[DFT (PBEsol)] Al₂GaInN₄ (Amm2, orthorhombic) (remark: without LO-TO splitting): highest optical phonon frequency at Γ = 723 cm-1
[PET-OMat-S (machine-learned potential)] GeSiTi₂ (Amm2, orthorhombic): ΔHf = -0.40 eV atom⁻¹
[PBEsol+SOC] CrFe₂Ni (P4/mmm, tetragonal), at 2.5 gigapascals (remark: doubtful): magnetization M = 0.45 μ_B/atom
[hybrid DFT (HSE06)] GaInPt₂ (P4/mmm, tetragonal): ΔHf = -0.62 eV atom⁻¹